Within HSE06 on r2SCAN geometries, an O atom (bonded to 1 In and 4 Zn; 2.83 Å from the defect) at interstitial H (charge -1; as H on metal; nearest metals Zn at 1.7 Å, Zn at 1.9 Å, Zn at 2.5 Å, Zn at 2.8 Å and Zn at 3.1 Å) in amorphous In-Ga-Zn oxide (In:Ga:Zn = 2:1:3) (remark: such values missed their lab check; a learned potential made the glass; usually not the lowest form at this charge; includes a lasting rearrangement of the glass) is found to have a quadrupole coupling C_Q of ¹⁷O of 1.82 MHz.
Within r2SCAN with semicore states, an O atom (bonded to 1 In and 3 Zn at 1.93 to 2.12 Å) in amorphous oxide with a metal composition of In:Ga:Zn = 1:3:6 (pristine, quenched model 7) (remark: such values missed their lab check; a learned potential made the glass) is found to have a quadrupole coupling C_Q of ¹⁷O of 0.86 MHz.
Within HSE06 on r2SCAN geometries, an O atom (bonded to 4 Ga; 2.63 Å from the defect) at an O vacancy (charge 0; the missing O was bonded to 1 In, 2 Ga and 1 Zn; nearest metals In at 1.6 Å, Ga at 1.7 Å, Ga at 2.3 Å, Zn at 2.8 Å and Ga at 3.4 Å) in amorphous oxide with a metal composition of In:Ga:Zn = 2:3:1 (remark: such values missed their lab check; a learned potential made the glass; the sign means little, as η is near 1) is found to have a quadrupole coupling C_Q of ¹⁷O of -3.49 MHz.
An O atom (bonded to 2 Ga and 2 Zn; to 2 Ga and 1 Zn without the defect; 2.59 Å from the defect) at interstitial H (charge -1; as H on metal; nearest metals Ga at 1.6 Å, Zn at 2.2 Å, Ga at 2.5 Å, Zn at 2.9 Å and Zn at 3.0 Å) in amorphous Ga-Zn oxide (Ga:Zn = 1:1) was studied in LAK on r2SCAN geometries (remark: such values missed their lab check; a learned potential made the glass; usually not the lowest form at this charge), where its quadrupole coupling C_Q of ¹⁷O equals 3.20 MHz.
Within r2SCAN with semicore states, an O atom (bonded to 1 In and 2 Ga at 1.84 to 2.05 Å) in amorphous In-Ga-O with In:Ga = 1:5 (pristine, quenched model 5) (remark: such values missed their lab check; a learned potential made the glass) is found to have a quadrupole coupling C_Q of ¹⁷O of 5.45 MHz.
Within LAK on r2SCAN geometries, an O atom (bonded to 2 Ga and 1 Zn at 1.83 to 1.95 Å) in amorphous oxide with a metal composition of In:Ga:Zn = 1:2:1 (pristine, quenched model 8) (remark: such values missed their lab check; a learned potential made the glass) is found to have a quadrupole coupling C_Q of ¹⁷O of 4.56 MHz.
An O atom (bonded to 1 In, 2 Ga and 1 Zn; 3.52 Å from the defect) at an O vacancy (charge 0; the missing O was bonded to 2 In and 1 Ga; nearest metals Ga at 1.5 Å, In at 1.7 Å, In at 2.2 Å, Ga at 3.3 Å and Ga at 3.5 Å) in amorphous oxide with a metal composition of In:Ga:Zn = 1:1:2 was studied in DFT (r2SCAN) (remark: such values missed their lab check; a learned potential made the glass), where its quadrupole coupling C_Q of ¹⁷O equals 3.12 MHz and its field-gradient asymmetry η equals 0.50.
An O atom (bonded to 1 In and 3 Zn; 3.64 Å from the defect) at an O vacancy (charge 0; the missing O was bonded to 1 In and 3 Zn; nearest metals Zn at 1.5 Å, Zn at 2.0 Å, Zn at 2.4 Å, In at 2.5 Å and Zn at 3.1 Å) in amorphous In-Zn oxide (In:Zn = 1:5) was studied in DFT (r2SCAN) (remark: such values missed their lab check; a learned potential made the glass), where its quadrupole coupling C_Q of ¹⁷O equals -2.69 MHz and its field-gradient asymmetry η equals 0.29.
An O atom (bonded to 2 In and 1 Zn; 3.59 Å from the defect) at an O vacancy with one H 2.5 Å away (charge -1; as H on metal; the missing O was bonded to 2 In and 2 Zn; the metals nearest to the vacant site are In at 1.7 Å, Zn at 1.8 Å, In at 2.1 Å, Zn at 2.3 Å and Ga at 3.4 Å) in InGaZnO₄ (amorphous, low density, 5.24 g/cm³) was studied in LAK on r2SCAN geometries (remark: such values missed their lab check; a learned potential made the glass; it may ionize in a larger cell; metals trap two of the electrons, and in HSE06 such forms are almost never as stable as charge +1), where its quadrupole coupling C_Q of ¹⁷O equals 4.30 MHz.
An O atom (bonded to 2 In and 1 Zn; 3.64 Å from the defect) at an O vacancy holding one H (charge +1; as H on metal; the missing O was bonded to 2 In and 1 Ga; nearest metals In at 2.0 Å, Ga at 2.0 Å, In at 2.1 Å, Ga at 3.2 Å and Zn at 3.6 Å) in amorphous In-Ga-Zn oxide (In:Ga:Zn = 2:1:2) was studied in DFT (r2SCAN) (remark: such values missed their lab check; a learned potential made the glass; includes a lasting rearrangement of the glass), where its quadrupole coupling C_Q of ¹⁷O equals 2.31 MHz and its field-gradient asymmetry η equals 0.17.
Within LAK on r2SCAN geometries, an O atom (bonded to 2 Ga and 1 Zn; 2.62 Å from the defect) at an O vacancy holding one H (charge +1; as H on metal; the missing O was bonded to 2 Ga and 1 Zn; nearest metals Ga at 1.6 Å, Zn at 2.4 Å, Ga at 2.4 Å, Ga at 3.1 Å and Ga at 3.1 Å) in amorphous Ga-Zn-O with Ga:Zn = 2:1 (remark: such values missed their lab check; a learned potential made the glass) is found to have a quadrupole coupling C_Q of ¹⁷O of 5.25 MHz.
Within r2SCAN with semicore states, an O atom (bonded to 1 Ga and 2 Zn at 1.83 to 1.95 Å) in amorphous Ga-Zn-O with Ga:Zn = 1:2 (pristine, quenched model 5) (remark: such values missed their lab check; a learned potential made the glass) is found to have a quadrupole coupling C_Q of ¹⁷O of 4.39 MHz.
An O atom (bonded to 4 In; 3.71 Å from the defect) at interstitial H (charge +1; as a hydroxyl; nearest metals In at 2.6 Å, In at 2.6 Å, In at 2.6 Å, In at 2.8 Å and In at 3.2 Å) in amorphous In-Ga-O with In:Ga = 3:1 was studied in LAK on r2SCAN geometries (remark: such values missed their lab check; a learned potential made the glass; includes a lasting rearrangement of the glass), where its quadrupole coupling C_Q of ¹⁷O equals -1.22 MHz.
An O atom (bonded to 2 In and 1 Zn; 3.15 Å from the defect) at an O vacancy holding one H (charge -1; as H on metal; the missing O was bonded to 2 In and 2 Zn; nearest metals Zn at 1.7 Å, In at 1.9 Å, Zn at 2.2 Å, In at 2.4 Å and Zn at 3.3 Å) in amorphous In-Ga-Zn oxide (In:Ga:Zn = 3:1:1) was studied in LAK on r2SCAN geometries (remark: such values missed their lab check; a learned potential made the glass; it may ionize in a larger cell; metals trap two of the electrons, and in HSE06 such forms are almost never as stable as charge +1), where its quadrupole coupling C_Q of ¹⁷O equals 4.35 MHz.
Within HSE06 on r2SCAN geometries, an O atom (bonded to 1 In, 1 Ga and 1 Zn; 2.78 Å from the defect) at interstitial H (charge -1; as H on metal; nearest metals Zn at 1.7 Å, In at 1.8 Å, In at 2.6 Å, In at 3.3 Å and Ga at 3.7 Å) in amorphous In-Ga-Zn oxide (In:Ga:Zn = 3:2:1) (remark: such values missed their lab check; a learned potential made the glass; usually not the lowest form at this charge) is found to have a quadrupole coupling C_Q of ¹⁷O of 4.56 MHz.
Within HSE06 on r2SCAN geometries, an O atom (bonded to 2 In and 3 Zn; 2.90 Å from the defect) at an O vacancy (charge 0; the missing O was bonded to 1 In and 3 Zn; nearest metals Zn at 1.5 Å, Zn at 1.7 Å, Zn at 1.8 Å, In at 2.8 Å and In at 2.9 Å) in amorphous In-Zn-O with In:Zn = 1:2 (remark: such values missed their lab check; a learned potential made the glass) is found to have a quadrupole coupling C_Q of ¹⁷O of 1.80 MHz.